r²SCAN run on Bi at the Ta-terminated Cu(111)/B1-TaN(111) coincidence interface, energetically preferred site, 0.72 nm² of interface per solute atom, 13:9 surface cells matched at 13.9°, mismatch strain of -2.3% and -2.3% taken up by TaN (remark: an idealized interface, with no sites tried inside the TaN; the partner has distorted) finished: shortest Bi-Cu distance from the solute = 2.65 Å, Bader charge of the Bi solute = 0.10 e, Voronoi volume of the Bi solute = 13.7 Å³